Simulation summary

A 2D form of VBiBr6 (+2% uniaxial strain along a shortest lattice vector) was studied in GGA-PBEsol (remark: doubtful: the gap is so narrow that the bands may be crossed or inverted), where its calculated band gap equals 0.09 eV.
Within LDA, Al3P2As in Imm2 (+1.6% biaxial strain in the (001) plane) is found to have a volume of 21.2 Å³/atom.
Within PBE0@PBE, Li8S3O in Pm-3m is found to have a calculated smallest direct gap of 4.736 eV.
Within GFN1-xTB (tight binding), r-BN is found to have a bulk modulus of 126 GPa. Experimentally, BN (R3m) has a bulk modulus of 33.4 GPa (rhombohedral, energy-dispersive XRD).